Within phonons at Γ and the response to a field (r²SCAN+rVV10), orthorhombic La2PdSe3 (Pnma, orthorhombic) is found to have a static permittivity, as AMSET was given it of 27.3 and a polar phonon's effective energy of 18 meV.

triclinic PdS2Cl6 (P-1, triclinic) was studied in the Bethe-Salpeter equation for an X-ray absorption spectrum (on r²SCAN's bands) (remark: at one of Cl's 3 sites), where its cross-section at the first peak of the Cl K edge by the Bethe-Salpeter equation equals 0.39 Mb.

Within r²SCANh, monoclinic Li4Ca2MgSi2N6 (C2/m, monoclinic) is found to have a static permittivity of 17.2.

Within linear response in r²SCAN, CaHgIn2 (I4/mmm) is found to have an electron-phonon coupling λ of 0.67.

Within Boltzmann equation in r²SCAN+U, with Cr's mass set to 192, rhombohedral Sr3ScCrO6 (R-3c, rhombohedral) (temperature: 300, mass of: Cr, mass: 192.0) (remark: without scattering by spins) is found to have a lattice thermal conductivity along b at 300 K by the Boltzmann equation in r2SCAN+U, with one element's mass changed of 5.38 W/(m K) and a lattice thermal conductivity along c at 300 K by the Boltzmann equation in r2SCAN+U, with one element's mass changed of 9.63 W/(m K).

Within r²SCANh, Na2ZnSiO4 (Pc) is found to have a calculated band gap of 4.81 eV.

cubic InAl3Sb4 (P-43m, cubic) was studied in HSEsol (remark: without LO-TO splitting), where its top optical phonon equals 333 cm⁻¹.

Within DFT-r2SCAN, orthorhombic Ti4InC2 (Cmcm, orthorhombic) (remark: the magnetic order is undecided) is found to have a net moment of 0.00 μB per atom.

Within r²SCAN+rVV10, YTa3O9 (P21/m) is found to have an energy of formation of -3.36 eV per atom.

tetragonal CuGa3As2Te2 (P-4m2, tetragonal) was studied in HSEsol, where its energy of formation equals -0.41 eV per atom.

AgMg2InTe4 (I-42m) was studied in Boltzmann equation in r²SCAN+rVV10, where its share of the lattice thermal conductivity that is tunnelling between modes at 300 K by the Boltzmann equation in r2SCAN equals 2.87 %, its ratio of the best direction's lattice thermal conductivity to the worst's at 300 K by the Boltzmann equation in r2SCAN equals 1.07, its lattice thermal conductivity in its worst direction at 300 K by the Boltzmann equation in r2SCAN equals 2.37 W/(m K), its mean width of the phonons, as a share of their frequency, at 300 K by the Boltzmann equation in r2SCAN equals 1.68 % and its mean lattice thermal conductivity in r2SCAN with dispersion forces at 300 K equals 2.47 W/(m K).

Within DFT-r2SCAN, tetragonal Ag3GeS4 (I-42m, tetragonal) is found to have a spin polarisation of the current, negative for the minority spin of 0.00 %, a lowest plasma frequency of any direction of 2.05 eV, a highest plasma frequency of any direction of 2.25 eV, a resistivity times mean free path of 22.3 10⁻¹⁶ Ω m², a resistivity times mean free path, along the best axis of 19.7 10⁻¹⁶ Ω m² and a resistivity times mean free path, along the worst axis of 30.5 10⁻¹⁶ Ω m².

SbS2 (C2/m) was studied in HSE06 with spin-orbit coupling, where its calculated band gap equals 1.69 eV.

the tetragonal AgHg2AlSe4 (0 0 1) surface (I-42m, tetragonal) was studied in r²SCAN+rVV10, where its ionization potential equals 5.61 eV.

Sc2BiTe (R-3m) was studied in Ziman's formula (on r²SCAN's electron-phonon coupling, with PBEsol's spin-orbit correction), where its rise of the phonon-limited resistivity with temperature at 300 K in r2SCAN, with any correction for spin-orbit coupling equals 0.357 % per K.

A (2 1 1) slab of cubic gadolinium stannate (Gd2Sn2O7) (Fd-3m, cubic) was studied in DFT-r2SCAN (remark: may be polar), where its surface energy equals 1.91 J/m².

Within DFT-r2SCAN, DyNiGa4 (Cmcm) is found to have a volume of 16.7 Å³ per atom.

the cinnabar-type mercury selenide (11-20) surface was studied in r²SCAN+rVV10, where its surface energy equals 0.37 J/m².

Within DFT-PBEsol, Nb2AlC MAX phase (P63/mmc, hexagonal) is found to have a resistivity at 300 K of a square wire 8 nm wide of 21.1 μΩ cm.

monoclinic NiGaW2O8 (Pc, monoclinic) was studied in r²SCAN+U, where its energy of formation equals -2.01 eV per atom.

Within vdW-DF3-opt2, monoclinic InAsS4 (P2/m, monoclinic) is found to have a net moment of 0.00 μB per atom.

trigonal PtTe5 (P-3m1, trigonal) was studied in DFT-r2SCAN, where its energy of formation equals -0.15 eV per atom.

Within DFT-r2SCAN, orthorhombic Cd2ZnO3 (Imm2, orthorhombic) is found to have a volume of 14.6 Å³ per atom.

CuZn2InS4 (Pmn21) was studied in DFT-r2SCAN, where its shear modulus equals 31 GPa and its Young's modulus equals 82 GPa.

Within Boltzmann equation in r²SCAN, monoclinic InAl2P3 (Cc, monoclinic) is found to have a share of the lattice thermal conductivity that is tunnelling between modes at 300 K by the Boltzmann equation in r2SCAN of 0.45 %, a ratio of the best direction's lattice thermal conductivity to the worst's at 300 K by the Boltzmann equation in r2SCAN of 1.21, a lattice thermal conductivity in its worst direction at 300 K by the Boltzmann equation in r2SCAN of 21.69 W/(m K), a mean width of the phonons, as a share of their frequency, at 300 K by the Boltzmann equation in r2SCAN of 0.48 % and a mean lattice thermal conductivity in r2SCAN at 300 K of 24.39 W/(m K).

Within DFT-r2SCAN, the orthorhombic RbAg2AsS4 (0 1 0) surface (I222, orthorhombic) is found to have an ionization potential of 5.08 eV.

Within DFT-r2SCAN, trigonal TiV6Mo5 (P3m1, trigonal) is found to have a density of 7.93 g/cm³, an energy above competing phases of 38 meV/atom, a cohesive energy of 5.15 eV/atom and a states at Fermi level of 0.82 per eV per atom.

Within DFT-r2SCAN, Sc3NiC4 (Immm) is found to have a root-mean-square Fermi velocity of 3.71 10⁵ m/s, a plasma frequency along a of 3.33 eV, a plasma frequency along b of 2.65 eV and a plasma frequency along c of 1.62 eV.

tetragonal In2SbTe (P4/mmm, tetragonal) was studied in Eliashberg theory (on r²SCAN's linear response, with PBEsol's spin-orbit correction), where its coherence length without defects in r2SCAN, with any correction for spin-orbit coupling equals 436 nm, its product of λ and the phonons' mean square energy in r2SCAN, with any correction for spin-orbit coupling equals 67 meV² and its logarithmic mean energy of the phonons that couple in r2SCAN, with any correction for spin-orbit coupling equals 9.2 meV.

Within anisotropic Eliashberg theory in PBEsol, orthorhombic CaNi5Si2 (Immm, orthorhombic) is found to have a superconducting temperature by anisotropic Eliashberg theory of 0.0 K.

Within DFT-HSE06, orthorhombic TlBaVO4 (Pnma, orthorhombic) is found to have a calculated band gap of 4.69 eV.

monoclinic NaZn(SO4)F (C2/c, monoclinic) was studied in perturbation theory (r²SCAN), where its electronic permittivity, as AMSET was given it equals 2.5.